grain-boundary Zr in bcc W, S3 (112)[1-10] symmetric tilt boundary, 0.74 nm² per solute atom | RPBE (remark: the same calculation in r2SCAN missed its lab check) | segregation energy at the most stable site, relative to a substitutional site in bulk W (negative = favorable segregation) -0.04 eV